Q: What does PET-MAD-S 1.6 (machine-learned potential) give for In1 N3 Sc2 [I4/mmm]?
A: The Hill shear modulus is 131.3 GPa, the Young's modulus (Voigt–Reuss–Hill average) is 319.7 GPa, the elastic stiffness c11 is 387.0 GPa, the elastic stiffness c12 is 64.82 GPa, the elastic stiffness c13 is 118.7 GPa and the elastic stiffness c33 is 321.5 GPa.

Q: What does PET-MAD-S 1.6 (machine-learned potential) give for Zn2InN [Cmcm]?
A: The Hill shear modulus is 21.06 GPa, the Young's modulus (Voigt–Reuss–Hill average) is 57.73 GPa, the νH is 0.371, the speed of sound (longitudinal, polycrystalline) is 3.906 km/s, the polycrystalline shear wave velocity is 1.771 km/s and the Debye temperature ΘD from the average sound velocity is 235.7 K.

Q: What does PET-OMAD-S (machine-learned potential) give for YInN2 [C2/m]?
A: The Hill shear modulus is 93.62 GPa, the Young's modulus (Voigt–Reuss–Hill average) is 236.2 GPa, the νH is 0.262, the speed of sound (longitudinal, polycrystalline) is 6.377 km/s, the polycrystalline shear wave velocity is 3.624 km/s and the Debye temperature ΘD from the average sound velocity is 503.8 K.

Q: What does PET-MAD-S 1.6 (machine-learned potential) give for ZrC [F-43m] (on the lattice of SnC)?
A: The Hill shear modulus is 48.03 GPa, the Young's modulus (Voigt–Reuss–Hill average) is 131.0 GPa, the elastic stiffness c11 is 200.3 GPa, the elastic stiffness c12 is 139.7 GPa and the elastic stiffness c44 is 65.38 GPa.
As measured, unstrained ZrC (Fm-3m) has a shear modulus of 166 GPa (isotropic average). As measured, unstrained ZrC (cubic, Fm-3m) has a Young's modulus of 382 GPa (293 K).